First-principles data

Compound; Case; Method; Remark; ΔE_TS relative to the clean surface (gas-phase reference for both) [eV]
reaction Ru(PhEt)(chd)* → Ru(chd)* + PhEt* on Ru(0001) precovered with 0.6 PhEt per nm²; 1.59 nm² cell, PhEt: ethylbenzene, chd: 1,3-cyclohexadiene; rev-vdW-DF2; "this method missed its lab check on clean surfaces' barriers; the clean surface's value is doubtful; DFT didn't follow the whole path"; -0.12
reaction H2* → 2 H* on Mo(110) precovered with 1.1 PhEt per nm²; 1.75 nm² cell, PhEt: ethylbenzene; r2SCAN+rVV10//rev-vdW-DF2; "the same calculation in rev-vdW-DF2 missed its lab check on clean surfaces' barriers; the clean surface's cell may differ in width"; 0.01
reaction Rh(cod)(Cp)* + O* → Rh(cyclo[CH2CH2CHCHCH2CHCHCH])(Cp)* + OH* on Rh(111) precovered with 5.1 O per nm²; 1.57 nm² cell, cod: 1,5-cyclooctadiene; rev-vdW-DF2; "this method missed its lab check on clean surfaces' barriers; the clean surface's cell may differ in width; it binds differently on the clean surface"; 0.62